Task: estimate the DFT (PBEsol) result for galena (PbS).
Answer: density 7.731 g/cm³, mean distance to the nearest neighbour 2.951 Å, lattice constant a 5.902 Å and mean distance from the Pb site to its 6 nearest neighbours 2.951 Å
Experimentally, it has a density of 7.6 g/cm³ (galena) and a = 5.97 Å (rock salt, 298 K).